Q: What does DFT-r2SCAN give for Rb$_{2}$GaB$_{5}$O$_{10}$·4H$_{2}$O (space group C222$_{1}$)?
A: The average Rb Bader charge is 0.90 e, the average Ga Bader charge is 2.01 e, the average H Bader charge is 0.61 e, the average B Bader charge is 2.43 e and the average O Bader charge is -1.49 e.